BaPt₃As (110) (Cmcm, no. 63), thickness t = 10.9 Å by DFT (PBEsol) -> density of states within about 0.2 eV of the Fermi level 0.408 states/eV per atom
SrAg₂GeS₄ (I222, no. 23) by DFT (PBEsol) (remark: doubtful: the gap is so narrow that the bands may be inverted) -> mean electron effective mass 0.24 m_e
full-Heusler MnCo₂Sn, As-on-Co substitution, 1 of 16 replaced by r2SCAN meta-GGA -> lattice constant a 6.037 Å, mean distance from the doped site to its 8 nearest neighbours 2.755 Å, change in volume per atom 4.430 %
TiNiAl6 (C2/m), (010) surface, 3.9 Å film by DFT (PBEsol) -> computed band gap 0.00 eV
Mg₂HfO₄ (100) (C2/m, no. 12), thickness t = 21.1 Å by DFT (PBEsol) -> electron affinity 2.44 eV
Ca₃Ag₈ (Im-3m, no. 229), In-on-Ag substitution (6-fold site), 1 of 32 replaced by DFT (PBEsol) -> substitution energy -0.19 eV
TaSiTe (P4/nmm, no. 129), Se-on-Te substitution, 1 of 8 replaced by r2SCAN+rVV10 -> density of states within about 0.4 eV of the Fermi level 0.401 states/eV per atom
Zr₃Co₂Ga₄ (110) (C2/m, no. 12), thickness t = 14.9 Å by BEEF-vdW (remark: doubtful: it includes the strain energy of another functional's geometry) -> surface energy 1.76 J/m2
KGaH2 (Cmcm), (001) surface, 13.5 Å film by HSE06 hybrid DFT -> ionization energy 2.84 eV
Nb3Al2C (P4132), (001) surface, 7.1 Å film by DFT-LDA -> computed band gap 0.00 eV
CaAgNi₄ (I-4m2, no. 119) by SevenNet-0 (machine-learned potential) -> shear modulus (Hill average) 40.90 GPa, Young's modulus (Hill average) 109.8 GPa, elastic constant C11 159.6 GPa, elastic constant C12 93.64 GPa, elastic constant C44 47.25 GPa, Poisson's ratio (Hill average) 0.342
Ca4AuBi3 (P4/mmm), Ag substituting for Au, 1 in 4 by r2SCAN meta-GGA -> lattice constant a 5.316 Å, lattice constant c 8.241 Å, mean distance from the doped site to its 8 nearest neighbours 3.331 Å, change in volume per atom 0.221 %